First-principles data

Task: estimate the DFT-r2SCAN result for polar o-HfO₂ with 3.12% of the cations replaced by Sr and 1.56% of the O sites left vacant as compensation ((111) film with εxx = εyy = -2% in the film plane, one quasirandom Hf₃₁SrO₆₃ supercell, monodomain, index 1 for the long axis, index 3 for the polarization direction relative to fluorite) (remark: not checked against measurements).
Answer: stiffness coefficient C11 418 GPa, stiffness coefficient C22 402 GPa, stiffness coefficient C33 395 GPa, stiffness coefficient C23 134 GPa, stiffness coefficient C13 131 GPa and stiffness coefficient C12 166 GPa

Task: estimate the scalar-relativistic r2SCAN result for the Al + Se system (two neutral atoms in free space) (lowest-energy electronic solution found).
Answer: ΔE from the lowest to the next-lowest electronic configuration found at R = 0.25 Å 0.94 eV, ΔE from the lowest to the next-lowest electronic configuration found at R = 0.3 Å 0.05 eV, ΔE from the lowest to the next-lowest electronic configuration found at R = 0.35 Å 0.04 eV, ΔE from the lowest to the next-lowest electronic configuration found at R = 0.4 Å 0.38 eV, ΔE from the lowest to the next-lowest electronic configuration found at R = 0.45 Å 0.05 eV and ΔE from the lowest to the next-lowest electronic configuration found at R = 0.5 Å 0.18 eV

Task: estimate the ωB97M-V//ωB97X-D3(BJ) result for the gas-phase ion-pair formation e⁻ + ZrCp2Me → ZrCpMe⁺ + Cp⁻ + e⁻ (remark: not checked against measurements).
Answer: 0 K thermochemical limit for the reaction 8.71 eV

Q: What does DFT-r2SCAN give for iridium [Fm-3m, no. 225] (uniaxial tension along [100] superimposed on a constant hydrostatic tensile stress of 2 GPa, other stress components relaxed, stress and strain relative to the hydrostatic state)?
A: The stiffness of the softest long-wavelength acoustic mode at a tensile strain of 10% is 128.6 GPa.